Computed values

formula	space group	system	theory	remark	²⁹Si isotropic hf coupling (Axx + Ayy + Azz)/3 [MHz]	²⁹Si dipolar hyperfine coupling T (A∥ = a_iso + 2T) [MHz]
3C-silicon carbide	F4̄3m, #216	pair made of a Si vacancy and a P atom occupying a Si lattice site, 3C polytype, charge 0, spin 3/2, about Cs symmetry, nucleus: Si with 4 C at 1.83 to 1.92 Å, 4.91 Å from the atom with the most spin, mean of 2 alike	HSE	the isotropic part lacks core polarization	10.1	-0.19
silicon	-	pair made of a Mn interstitial and a substitutional Au impurity, charge +1, spin 3/2, about C3v symmetry, nucleus: Si with 4 Si at 2.34 to 2.42 Å and 1 Mn at 2.51 Å, 2.51 Å from the atom with the most spin, mean of 3 alike	DD-PBE0 on HSE06 geometries	may be spin-contaminated; sensitive to the k-mesh; the isotropic part lacks core polarization	3.00	2.05
beta-silicon nitride	-	pair made of a Si antisite on the N site and a Ge atom occupying a Si lattice site, charge +2, spin 1/2, on the N site with 3 Si at a mean 1.74 Å, about Cs symmetry, nucleus: Si with 3 N at 1.72 to 1.75 Å, 2.5 Å from the atom with the most spin, mean of 2 alike	PBEsol on HSE06 geometries	the isotropic part lacks core polarization	-202	-18.9
alpha-quartz SiO2	P3221	P on Si's site next to Zr on Si's site, charge 0, spin 1/2, about C1 symmetry, nucleus: Si with 4 O at 1.60 to 1.63 Å, 3.0 Å from the atom with the most spin	r2SCAN on HSE06 geometries	this charge is never the stable one; the isotropic part lacks core polarization	-7.84	-0.64